## ZrRh4Zn2Ge (P4/mmm)
r²SCAN results
average interband ε₂ between 800 and 2500 nm: 30

## HfTiIr (Imma)
r²SCAN results
average interband ε₂ between 800 and 2500 nm: 36

## Sr2Au3InGe4 (P-4m2)
r²SCAN results
average interband ε₂ between 800 and 2500 nm: 29

## BaIrAgIn2 (P4/mmm)
r²SCAN results
average interband ε₂ between 800 and 2500 nm: 5.2

## Pd2Pt5Ga (Pbam)
r²SCAN results
average interband ε₂ between 800 and 2500 nm: 74

## Pd6GaTe (P4/mmm)
r²SCAN results
average interband ε₂ between 800 and 2500 nm: 40

## SrAcGa3 (Cmcm)
r²SCAN results
average interband ε₂ between 800 and 2500 nm: 21

## Mn2FePd5 (I4/mmm)
r²SCAN results
average interband ε₂ between 800 and 2500 nm: 43